DFT results

Q: What does DFT-HSE06 give for GaTaO₄ (gallium tantalate) (P4̄2₁m, #113)?
A: The ρ_calc is 8.044 g cm⁻³ and the nearest-neighbor distance averaged over all atoms is 1.950 Å.

Task: estimate the r2SCAN+D3(BJ) result for ordered Bi₂Se₁.₅Te₁.₅ (R3̄m, #166).
Answer: ρ_calc 7.590 g cm⁻³, nearest-neighbor distance averaged over all atoms 2.998 Å, a 4.271 Å, c 60.48 Å and average distance from the Bi site to its 6 nearest neighbors 3.061 Å

Task: estimate the DFT-PBEsol result for Ru₃Co₂Ag₅ (R3̄m, #166).
Answer: ρ_calc 10.88 g cm⁻³, nearest-neighbor distance averaged over all atoms 2.613 Å, a 4.344 Å, c 26.92 Å and mean first-shell distance ⟨R⟩ for the Ag site 2.763 Å

Task: estimate the DFT-r2SCAN result for Rh3IrAl4 (P4/mmm).
Answer: ρ_calc 9.537 g cm⁻³, nearest-neighbor distance averaged over all atoms 2.579 Å, a 2.980 Å, c 11.94 Å and average distance from the Ir site to its 8 nearest neighbors 2.595 Å

Task: estimate the DFT-PBEsol result for Ir₅Fe (Pm, #6) (pressure: 4 GPa).
Answer: ρ_calc 20.79 g cm⁻³, nearest-neighbor distance averaged over all atoms 2.640 Å and average distance from the Fe site to its 12 nearest neighbors 2.656 Å

Task: estimate the DFT-r2SCAN result for Ir2SnB2 (I4/mmm).
Answer: ρ_calc 13.44 g cm⁻³, nearest-neighbor distance averaged over all atoms 2.298 Å, a 3.279 Å and average distance from the Sn site to its 8 nearest neighbors 2.815 Å

Task: estimate the DFT-r2SCAN result for SbB₃N₄ (Cm, #8).
Answer: ρ_calc 4.396 g cm⁻³, nearest-neighbor distance averaged over all atoms 1.549 Å, a 9.385 Å, cell length b 2.635 Å, c 7.000 Å and conventional-cell β 113.4 °

Task: estimate the DFT-r2SCAN result for Ga₂Al₂NP₃ (P3m1, #156).
Answer: ρ_calc 3.513 g cm⁻³, nearest-neighbor distance averaged over all atoms 2.198 Å, a 3.673 Å, c 12.15 Å and average distance from the P site to its 4 nearest neighbors 2.313 Å

Q: What does DFT-r2SCAN give for VAl2 (I4/mmm) (remark: not the ground state)?
A: The ρ_calc is 3.969 g cm⁻³, the nearest-neighbor distance averaged over all atoms is 2.631 Å, the a is 3.061 Å, the c is 9.371 Å and the average distance from the Al site to its 10 nearest neighbors is 2.757 Å.

Q: What does DFT-PBEsol give for cubic YOH (F4̄3m, #216)?
A: The ρ_calc is 4.898 g cm⁻³, the nearest-neighbor distance averaged over all atoms is 2.268 Å, the a is 5.237 Å and the average distance from the Y site to its 8 nearest neighbors is 2.268 Å.

Q: What does HSE06+D3 give for Xe (xenon) (Im3̄m, #229)?
A: The ρ_calc is 3.007 g cm⁻³, the nearest-neighbor distance averaged over all atoms is 4.550 Å, the a is 5.254 Å and the average distance from the Xe site to its 8 nearest neighbors is 4.550 Å.
Measurements on Xe (solid, Fm-3m) find a density of 3.6 g/cm³.

Q: What does DFT-PBEsol give for MgBeSe₂ (P3m1, #156)?
A: The ρ_calc is 3.723 g cm⁻³, the nearest-neighbor distance averaged over all atoms is 2.312 Å, the a is 3.879 Å, the c is 6.546 Å and the average distance from the Be site to its 4 nearest neighbors is 2.308 Å.

Task: estimate the DFT-r2SCAN result for PtRhNiAl₃ (Pmmm, #47).
Answer: ρ_calc 9.229 g cm⁻³ and nearest-neighbor distance averaged over all atoms 2.538 Å

Task: estimate the DFT-PBEsol result for CsPbBr3 (Amm2).
Answer: ρ_calc 4.905 g cm⁻³, nearest-neighbor distance averaged over all atoms 3.107 Å, a 5.976 Å, cell length b 11.46 Å, c 11.46 Å and shortest distance between lead and a neighbouring atom 2.963 Å
As measured, CsPbBr3 (orthorhombic, Pnma) has a density of 4.86 g/cm³.

Task: estimate the DFT-r2SCAN result for Be2Cd3S4Te (R3m).
Answer: ρ_calc 4.479 g cm⁻³, nearest-neighbor distance averaged over all atoms 2.386 Å, a 3.977 Å, c 49.63 Å and average distance from the Be site to its 4 nearest neighbors 2.368 Å

Task: estimate the DFT-r2SCAN result for Ba6Zn2HgIn3 (Immm).
Answer: ρ_calc 5.608 g cm⁻³ and nearest-neighbor distance averaged over all atoms 3.621 Å

Task: estimate the DFT-HSE06 result for Mg₃Be₂Se₄Te (Imm2, #44).
Answer: ρ_calc 3.811 g cm⁻³, nearest-neighbor distance averaged over all atoms 2.383 Å, a 4.003 Å, cell length b 20.94 Å, c 5.556 Å and average distance from the Mg site to its 4 nearest neighbors 2.623 Å

Q: What does r2SCAN+rVV10 give for Ta₂NbSnSe₈ (Pmm2, #25)?
A: The ρ_calc is 7.059 g cm⁻³, the nearest-neighbor distance averaged over all atoms is 2.610 Å, the a is 3.539 Å, the cell length b is 12.92 Å, the c is 6.200 Å and the average distance from the Sn site to its 6 nearest neighbors is 2.743 Å.

Task: estimate the DFT-HSE06 result for Sr₃Al₃Ge₂TaO₁₄ (P321, #150).
Answer: ρ_calc 4.894 g cm⁻³, nearest-neighbor distance averaged over all atoms 1.862 Å, a 8.334 Å, c 5.043 Å and average distance from the Al site to its 4 nearest neighbors 1.774 Å

Task: estimate the DFT-r2SCAN result for CsNbCl₃ (P6₃/mmc, #194) (remark: doubtful: the cells may be in different spin or electronic states, so their differences needn't come from the stated change).
Answer: ρ_calc 3.972 g cm⁻³, nearest-neighbor distance averaged over all atoms 2.768 Å, a 7.771 Å and c 5.310 Å

Q: What does DFT-r2SCAN give for W2VO6 (P42/mnm)?
A: The ρ_calc is 8.804 g cm⁻³, the nearest-neighbor distance averaged over all atoms is 1.929 Å, the a is 4.764 Å, the c is 8.554 Å and the average distance from the W site to its 6 nearest neighbors is 1.997 Å.

Q: What does HSE06+D3 give for ZrSn₂S₆ (P3̄1m, #162) (P3̄1m ordering, 33% unlike pairs)?
A: The ρ_calc is 4.097 g cm⁻³, the nearest-neighbor distance averaged over all atoms is 2.559 Å, the a is 6.333 Å and the c is 12.16 Å.

Task: estimate the DFT-r2SCAN result for TaIr₃Al₂ (P6₃/mmc, #194).
Answer: ρ_calc 15.04 g cm⁻³, nearest-neighbor distance averaged over all atoms 2.565 Å, a 4.166 Å, c 11.93 Å and mean first-shell distance ⟨R⟩ for the Ir site 2.738 Å

Q: What does DFT-PBEsol give for Au₂In₂Te₃S (C2, #5)?
A: The ρ_calc is 7.297 g cm⁻³, the nearest-neighbor distance averaged over all atoms is 2.550 Å, the a is 13.54 Å, the cell length b is 6.188 Å, the c is 6.254 Å and the conventional-cell β is 115.6 °.

Q: What does r2SCAN+D3(BJ) give for Pt₃SeS₃Te₂ (P3m1, #156) (P3m1 ordering, 17% unlike pairs)?
A: The ρ_calc is 9.111 g cm⁻³, the nearest-neighbor distance averaged over all atoms is 2.507 Å, the a is 3.757 Å and the c is 30.29 Å.

Q: What does rev-vdW-DF2 give for Cr₂Te₂ClI (Pmm2, #25)?
A: The ρ_calc is 5.366 g cm⁻³, the nearest-neighbor distance averaged over all atoms is 2.606 Å, the a is 3.761 Å, the cell length b is 5.433 Å, the c is 7.898 Å and the average distance from the Te site to its 4 nearest neighbors is 2.732 Å.

Task: estimate the DFT-HSE06 result for Mg₂HgCdSe₄ (P3, #143).
Answer: ρ_calc 5.063 g cm⁻³, nearest-neighbor distance averaged over all atoms 2.604 Å, a 7.435 Å and c 13.93 Å

Task: estimate the DFT-HSE06 result for ZnIn₂S₂TeSe (P1, #1).
Answer: ρ_calc 4.842 g cm⁻³, nearest-neighbor distance averaged over all atoms 2.462 Å, a 5.705 Å, cell length b 5.816 Å, c 6.971 Å and average distance from the In site to its 4 nearest neighbors 2.590 Å

Task: estimate the DFT-PBEsol result for BaAgZn₆ (P4/mmm, #123) (remark: doubtful).
Answer: ρ_calc 6.647 g cm⁻³, nearest-neighbor distance averaged over all atoms 2.698 Å, c 7.925 Å and average distance from the Zn site to its 5 nearest neighbors 2.612 Å

Task: estimate the DFT-r2SCAN result for Fe3Pt8 (C2/m).
Answer: ρ_calc 17.81 g cm⁻³, nearest-neighbor distance averaged over all atoms 2.700 Å, a 8.734 Å, cell length b 3.835 Å, c 10.01 Å and conventional-cell β 105.9 °

Q: What does DFT-r2SCAN give for NbAu₂Zn (Fm3̄m, #225)?
A: The ρ_calc is 13.60 g cm⁻³, the nearest-neighbor distance averaged over all atoms is 2.798 Å, the a is 6.461 Å and the average distance from the Au site to its 8 nearest neighbors is 2.798 Å.

Q: What does HSE06+D3 give for CAsF₅N₂OSe₂ (P2₁/c, #14)?
A: The ρ_calc is 3.417 g cm⁻³, the nearest-neighbor distance averaged over all atoms is 1.624 Å, the a is 8.151 Å, the cell length b is 10.43 Å, the c is 10.02 Å and the conventional-cell β is 118.9 °.